{"compound": "WSi2", "space_group": "I4/mmm", "system": "C11b structure, in tension along [101], other stresses relaxed", "method": "r²SCAN", "ΔV/V0 at 1% tensile strain [%]": 0.7, "ΔV/V0 at 2.5% tensile strain [%]": 1.7, "ΔV/V0 at 5% tensile strain [%]": 3.5, "ΔV/V0 at 7.5% tensile strain [%]": 5.3, "ΔV/V0 at 10% tensile strain [%]": 7.0}
{"compound": "low-density amorphous InGaZnO4 (5.24 g/cm³)", "system": "H atom (neighbours Ga at 1.70 Å (which has 3 O), Ga at 1.78 Å (3 O); nearest O at 2.74 and 2.77 Å) at an O vacancy holding one H (charge +1; as H on metal; the missing O was bonded to 2 Ga and 2 Zn; nearest metals Ga at 1.8 Å, Ga at 1.9 Å, Zn at 2.6 Å, Zn at 3.3 Å and Zn at 3.6 Å)", "method": "r²SCAN", "remark": "such values missed their lab check, which had only other elements; a learned potential made the glass", "²H NMR quadrupolar coupling parameter C_Q [MHz]": 0.074, "electric-field-gradient (EFG) asymmetry η": 0.16}
{"compound": "amorphous InGaZnO_x (In/Ga/Zn molar ratio 3/1/1)", "system": "O atom (neighbours In at 2.11 Å (which has 5 O), In at 2.13 Å (6 O), In at 2.26 Å (7 O), In at 2.31 Å (6 O); 2.81 Å from the defect) at an O vacancy (charge +1; the missing O was bonded to 3 In; nearest metals In at 2.0 Å, In at 2.1 Å, In at 2.3 Å, In at 3.3 Å and Ga at 3.6 Å)", "method": "r²SCAN", "remark": "not checked against measurements; a learned potential made the glass; it may ionize in a larger cell; this form is never the stable one in HSE06", "isotropic ¹⁷O hyperfine constant a_iso [MHz]": -31.7, "principal ¹⁷O HFCC (smallest in magnitude) [MHz]": -27.0, "intermediate-magnitude principal component of the oxygen-17 hyperfine interaction [MHz]": -27.0, "¹⁷O hyperfine principal value (largest in magnitude) [MHz]": -41.1}
{"compound": "wurtzite CdSe", "space_group": "P63mc", "system": "molybdenum in an interstitial position", "method": "DD-RSH-CAM", "remark": "a lower state may be missing; spin-orbit coupling matters here, and is left out; less sure for a partly filled d or f shell; this method missed its lab check", "(3+/2+) level relative to the valence band maximum [eV]": 0.99, "(3+/2+) level's depth below the conduction band minimum [eV]": 1.11, "(2+/+) level relative to the valence band maximum [eV]": 1.68, "(2+/+) level's depth below the conduction band minimum [eV]": 0.43}
{"compound": "surface reaction of acac ligands with adsorbed N2H4 to adsorbed Hacac and NH2NH on Mo(110)", "system": "Hacac: acetylacetone (enol), acac: acetylacetonate", "method": "rev-vdW-DF2", "remark": "this method missed its lab check; a lower minimum lies just before the saddle", "activation barrier with respect to the separately adsorbed reactants [eV]": 0.78}
{"compound": "a-SiO2 with 4.1 Si-CH3 groups/nm²", "system": "etch step (*O)3Si(CH3) + HF(g) + NH3(g) → (*O)3SiF + CH4(g) + NH3(g) (HF replacing CH3, with NH3 as the proton's relay), Si site with initial Si-O bond lengths of 1.61, 1.64 and 1.66 Å and Si-C of 1.84 Å, cleavage of the 1.84 Å bond, 1.45 nm² surface cell", "method": "r2SCAN+rVV10", "remark": "one patch of a glass that a learned potential made; one site of one small amorphous model", "E_coads(with ZPE) − E_coads(without ZPE) for both molecules before reaction [eV]": 0.15}
{"compound": "slab model of the orthorhombic Pca21 Hf0.5Zr0.5O2 (101) surface (free-standing, 6 cation layers)", "system": "c as the polar axis, Hf layers alternating with Zr layers, 37 Å² surface cell with 1 H⁺ bound to the negative side and 1 OH⁻ to the positive side", "method": "HSE06 on r2SCAN+rVV10 geometries", "remark": "this method missed its lab check; sensitive to the arrangement of H; the k-mesh can miss a band edge", "ionisation potential from the bulk valence band maximum at the positively polarised face [eV]": 6.99, "ionization energy from the bulk VBM at the negative polar surface [eV]": 6.90}
{"compound": "β-Ga2O3", "system": "vacant gallium site, charge -1, spin 1, on the Ga site with 4 O at a mean 1.84 Å, about C2h symmetry, nucleus: Ga with 4 O at 1.82 to 1.86 Å, 4.28 Å from the atom with the most spin, mean of 2 alike", "method": "DD-PBE0 on HSE06 geometries", "e²qQ/h for ⁶⁹Ga [MHz]": 15.8, "integrated spin magnetization in the atom's Voronoi volume [electrons]": 0.000}
{"compound": "3-atom Ag cluster on the bare GaAs(110) surface", "system": "most stable cluster geometry obtained, surface reaction not included", "method": "r2SCAN+rVV10", "remark": "this method missed its lab check; the program warned about an electronic state", "energy per atom to break the cluster up completely into isolated adatoms on the surface [eV]": 0.44, "energy cost of splitting off one atom as an isolated adatom [eV]": 0.39, "formation energy per metal atom (reference: bulk metal) [eV]": 0.86, "per-atom atomisation energy of the adsorbed cluster into gas-phase atoms, leaving the clean slab [eV]": 2.31}
{"compound": "polar Pca2₁ phase of ZrO2 with 6.25 cat.% Gd and compensating vacancies on 1.56% of O sites", "system": "(111) film with εxx = εyy = 0% in the film plane, one quasirandom Zr30Gd2O63 supercell, monodomain, index 1 for the long axis, index 3 for the polarization direction relative to fluorite", "method": "LDA", "remark": "not checked against measurements", "stress-form piezoelectric constant (e33) [C m⁻²]": -1.08, "stress-form piezoelectric constant (e31) [C m⁻²]": 0.44, "stress-form piezoelectric constant (e32) [C m⁻²]": -1.48, "stress-form piezoelectric constant (e15) [C m⁻²]": 0.09, "stress-form piezoelectric constant (e24) [C m⁻²]": 0.98}
{"compound": "amorphous In-Ga-Zn oxide (In:Ga:Zn = 1:3:2)", "system": "O atom (bonded to 1 Ga and 2 Zn; 2.82 Å from the defect) at an O vacancy (charge 0; the missing O was bonded to 3 Ga; nearest metals Ga at 1.4 Å, Ga at 1.7 Å, Ga at 2.1 Å, Ga at 3.5 Å and Ga at 3.5 Å)", "method": "HSE06 on r2SCAN geometries", "remark": "such values missed their lab check; a learned potential made the glass", "C_Q(¹⁷O) [MHz]": 5.76}
{"compound": "In-Zn-O in the amorphous phase (In:Zn at. ratio 1:2)", "system": "In atom (bonded to 6 O at 2.07 to 2.46 Å), defect-free, melt-quenched sample 2", "method": "HSE06 on r2SCAN geometries", "remark": "such values missed their lab check, which had only other elements; a learned potential made the glass", "QCC C_Q for In-115 [MHz]": -229}